Computed values

| formula | symmetry | theory | remark | result |
|---|---|---|---|---|
| ZrCrPt6 | P4/mmm | r2SCAN | - | elastic constant (C11) 334 GPa; elastic constant (C12) 186 GPa; elastic constant (C13) 184 GPa; elastic constant (C33) 336 GPa; elastic constant (C44) 114 GPa; elastic constant (C66) 124 GPa |
| LaMgIr2Ge2 | #164 | r2SCAN | - | elastic constant (C11) 224 GPa; elastic constant (C12) 125 GPa; elastic constant (C13) 84.3 GPa; elastic constant (C33) 144 GPa; elastic constant (C44) 14.6 GPa; elastic constant (C14) 21.9 GPa |
| HgCdS2 | P21/m | r²SCAN+rVV10 | elastically unstable | elastic constant (C46) -12.6 GPa |
| LiHoGe | #189 | r2SCAN | - | elastic constant (C11) 118 GPa; elastic constant (C12) 28.1 GPa; elastic constant (C13) 39.4 GPa; elastic constant (C33) 148 GPa; elastic constant (C44) 67.7 GPa |
| Nb5V2Mo4 | C2/m | r2SCAN | - | elastic constant (C46) -21.1 GPa |
| Cu2MgSiTe3S | #8 | r²SCAN+rVV10 | - | elastic constant (C46) -1.7 GPa |
| La2Au3ZnAl4 | #115 | r2SCAN | - | elastic constant (C11) 169 GPa; elastic constant (C12) 44.7 GPa; elastic constant (C13) 78.5 GPa; elastic constant (C33) 144 GPa; elastic constant (C44) 51.3 GPa; elastic constant (C66) 35.7 GPa |
| SrIrPt | Imma | r2SCAN | - | elastic constant (C44) 81.5 GPa; elastic constant (C55) 79.1 GPa; elastic constant (C66) 60.2 GPa |
| La3Au8Al3 | #12 | r2SCAN | - | elastic constant (C44) 31.6 GPa; elastic constant (C55) 24.4 GPa; elastic constant (C66) 45.4 GPa; elastic constant (C15) 1.7 GPa; elastic constant (C25) -5.2 GPa; elastic constant (C35) 0.8 GPa |
| C18H28Br2 | P-1 | r²SCAN+rVV10 | - | elastic constant (C44) 5.2 GPa; elastic constant (C55) 8.8 GPa; elastic constant (C66) 9.4 GPa; elastic constant (C14) 1.2 GPa; elastic constant (C15) 4.4 GPa; elastic constant (C16) 7.2 GPa |
| LaMgZn2In | #119 | r2SCAN | - | elastic constant (C11) 119 GPa; elastic constant (C12) 23.5 GPa; elastic constant (C13) 44.4 GPa; elastic constant (C33) 105 GPa; elastic constant (C44) 48.4 GPa; elastic constant (C66) 40.5 GPa |
| ZnMoO4 | P2/c | r2SCAN | - | elastic constant (C46) -12.6 GPa |
| La6GeAs2Se3 | C2/m | r²SCAN+rVV10 | - | elastic constant (C46) -9.8 GPa |
| Y2Si9B36C | #8 | r2SCAN | - | elastic constant (C11) 367 GPa; elastic constant (C12) 47.9 GPa; elastic constant (C13) 92.2 GPa; elastic constant (C22) 397 GPa; elastic constant (C23) 75.8 GPa; elastic constant (C33) 360 GPa |
| BaAu2Ge2 | #139 | r2SCAN | - | elastic constant (C11) 102 GPa; elastic constant (C12) 46.7 GPa; elastic constant (C13) 55.2 GPa; elastic constant (C33) 93.6 GPa; elastic constant (C44) 33.3 GPa; elastic constant (C66) 17.4 GPa |
| Ag5Se2F2 | #12 | r2SCAN | - | elastic constant (C44) 7.3 GPa; elastic constant (C55) 28.1 GPa; elastic constant (C66) 1.4 GPa; elastic constant (C15) 3.4 GPa; elastic constant (C25) 11.7 GPa; elastic constant (C35) 6.8 GPa |